Simulation summary

| Crystal | Symmetry | Method | Volume per atom [Å3/atom] |
|---|---|---|---|
| Pd3CuAu4 | Cmmm | PET-OMAD-S (machine-learned potential) | 15.3 |
| Rh₃Co₇ | Amm2 | r2SCAN meta-GGA | 11.9 |
| AgScO₂ | C2/m | MACE-MPA-0+D3(BJ) (machine-learned potential) | 13.9 |
| Au₆AgBi₅In₄ | Fmmm | DFT (PBEsol) | 22.6 |